Calculated properties

Compound & Space group & Case & Functional & Result \\
\hline
LaBiTe & Pnma & (100) surface, 12.0 Å film & MS1 & work function φ 4.38 eV \\
F₆In₂Ti & C2/m, No. 12 & (0 1 0)-oriented surface, film 15.0 angstroms in thickness & r²SCAN & calculated direct band gap 1.740 eV \\
Al₂Co & P4/mmm, No. 123 & Cd dopant on an Al site, on 1 of 16 sublattice sites & rev-vdW-DF2 & DOS near EF (about ±0.4 eV) 0.451 states/eV per atom \\
Ba₃Ge₂O₉Si & R3̄m, No. 166 & - & GGA-PBEsol & E_f -2.55 eV/atom \\